GeTlY (Cmcm) by PBE → DOS near EF (about ±0.2 eV) 0.510 states/eV per atom
NbS3TeW (P3m1), (0001) plane strained biaxially by -1% by PBE+D3(BJ) → DOS near EF (about ±0.2 eV) 0.562 states/eV per atom, mean in-plane normal stress in the tension-positive convention -1.637 GPa
Ti4Mo2CN (P-3m1), at 8 GPa by LDA → DOS near EF (about ±0.2 eV) 0.876 states/eV per atom
zirconium carbosulfide MAX phase (P63/mmc) by rSCAN → DOS near EF (about ±0.2 eV) 0.189 states/eV per atom
Ni2GeSi (P21/m), +0.8% biaxial strain in the (100) plane by LDA → DOS near EF (about ±0.2 eV) 0.299 states/eV per atom
Sc2Au2Sn (P4/mbm) by PBE → DOS near EF (about ±0.2 eV) 0.446 states/eV per atom
AgAuNi2 (P2/m) by revPBE → DOS near EF (about ±0.2 eV) 1.231 states/eV per atom, Fermi velocity averaged over the Fermi surface 2.566 10⁵ m/s, spin polarization near EF -68.72 %, maximum local spin moment 0.515 μ_B
Ga3NPSb (P3m1) by WC → DOS near EF (about ±0.2 eV) 0.199 states/eV per atom